Calculated properties

## W-doped β-Ga$_2$O$_3$ (C2/m, 4.17% of Ga sites substituted, 1.6×10²¹ cm⁻³), periodic array of neutral dopants, site beside 6 O, at the undoped r2SCAN lattice, site symmetry m, no spin-orbit coupling
r2SCAN results
remark: the same calculation in HSE06 missed its lab check; dopant states pin the Fermi level, so the carrier count is an estimate
calculated change in the band gap on doping (between the host-like band edges): 0.154 eV

## Si$_3$Ge (space group P-4m2) with 4.17% of the Si atoms replaced by N (1.5×10²¹ cm⁻³), ordered alloy, periodic array of neutral dopants, site beside 4 Si, at the undoped r2SCAN lattice, site symmetry m, no spin-orbit coupling
HSE06 on r2SCAN geometries results
remark: not checked against measurements; another form is close in energy, and other methods may prefer it; other states lie between the host-like edges
calculated change in the band gap on doping (between the host-like band edges): 0.073 eV
calculated gap between the doped cell's filled and empty bands (at the sampled k-points): 0.624 eV

## Be-doped GaN (P63mc, 6.25% of Ga sites substituted, 2.7×10²¹ cm⁻³), periodic array of neutral dopants, at the undoped r2SCAN lattice, no spin-orbit coupling
r2SCAN results
remark: the same calculation in HSE06 missed its lab check
calculated change in the band gap on doping (between the host-like band edges): 0.031 eV

## F-43m InP containing 6.1×10²⁰ cm⁻³ of Bi_P defects (3.12% of P sites), periodic array of neutral dopants, at the undoped r2SCAN+rVV10 lattice, no spin-orbit coupling
HSE06 on r2SCAN geometries results
remark: this method missed its lab check
calculated change in the band gap on doping (between the host-like band edges): -0.112 eV

## SiGe (F-43m) with C on 1.56% of the Ge sites (3.7×10²⁰ cm⁻³), ordered alloy, periodic array of neutral dopants, at the undoped r2SCAN lattice, no spin-orbit coupling
LAK on r2SCAN geometries results
remark: the same calculation in HSE06 missed its lab check; other states lie between the host-like edges
calculated change in the band gap on doping (between the host-like band edges): -0.024 eV

## substitutional Ge_(1−x)Sn_x (Fd-3m, x = 3.12%, [Sn] = 1.4×10²¹ cm⁻³), periodic array of neutral dopants, at the undoped r2SCAN lattice, no spin-orbit coupling, conduction band edge taken at L
TASK on r2SCAN geometries results
remark: the same calculation in HSE06 missed its lab check; other states lie between the host-like edges; the band edge that is followed isn't the host's outermost in this method
calculated change in the band gap on doping (between the host-like band edges): -0.007 eV

## β-Ga2O3 (C2/m) with Si on 1.67% of the Ga sites (6.3×10²⁰ cm⁻³), periodic array of neutral dopants, site beside 4 O, at the undoped r2SCAN lattice, no spin-orbit coupling
r2SCAN results
remark: the same calculation in HSE06 missed its lab check
calculated change in the band gap on doping (between the host-like band edges): -0.007 eV

## ZnO (P63mc) with La on 6.25% of the Zn sites (2.6×10²¹ cm⁻³), periodic array of neutral dopants, at the undoped r2SCAN lattice, no spin-orbit coupling
LAK on r2SCAN geometries results
remark: the same calculation in HSE06 missed its lab check
calculated change in the band gap on doping (between the host-like band edges): 0.044 eV

## Si (Fd-3m) with As on 3.12% of the Si sites (1.5×10²¹ cm⁻³), periodic array of neutral dopants, at the undoped r2SCAN lattice, no spin-orbit coupling
LAK on r2SCAN geometries results
remark: the same calculation in HSE06 missed its lab check
calculated change in the band gap on doping (between the host-like band edges): -0.013 eV

## diamond-structure Si (Fd-3m) in which Bi replaces 0.781% of the atoms (N_Bi = 3.9×10²⁰ cm⁻³), periodic array of neutral dopants, at the undoped r2SCAN lattice, no spin-orbit coupling
LAK on r2SCAN geometries results
remark: the same calculation in HSE06 missed its lab check
calculated change in the band gap on doping (between the host-like band edges): -0.040 eV

## Si3Ge (P-4m2) with Ga on 3.12% of the Ge sites (3.8×10²⁰ cm⁻³), ordered alloy, periodic array of neutral dopants, at the undoped r2SCAN lattice, no spin-orbit coupling
LAK on r2SCAN geometries results
remark: the same calculation in HSE06 missed its lab check
calculated change in the band gap on doping (between the host-like band edges): -0.041 eV

## 3C-SiC (F-43m) with Te on 3.7% of the Si sites (1.8×10²¹ cm⁻³), periodic array of neutral dopants, at the undoped r2SCAN lattice, site symmetry -43m, no spin-orbit coupling
HSE06 on r2SCAN geometries results
remark: this method missed its lab check; another form is close in energy, and other methods may prefer it
calculated change in the band gap on doping (between the host-like band edges): -0.201 eV